| compound | symmetry | system | theory | result | measured |
|---|---|---|---|---|---|
| cubic perovskite cesium magnesium trichloride | - | at 2 GPa | r2SCAN meta-GGA | cell length a 4.995 Å; theoretical density 3.512 g/cc; mean distance to the closest neighbouring atom 2.704 Å; minimum first-shell distance around Mg 2.497 Å; longest Mg–neighbour distance in the first coordination sphere 2.497 Å; dilatation ΔV/V -4.848 % | CsMgCl3 (hexagonal, CsNiCl3 type, P63/mmc) at ambient pressure: density 3.07 g/cm³ (single crystal, directly measured density) |
| rhombohedral Sc3In3GaN7 | R3m | (0001) in-plane biaxial strain of +1%, no out-of-plane cell relaxation | r2SCAN meta-GGA | E_strain 3.661 meV atom⁻¹; average in-plane stress (σ_xx + σ_yy)/2 (tensile > 0) 4.921 GPa | - |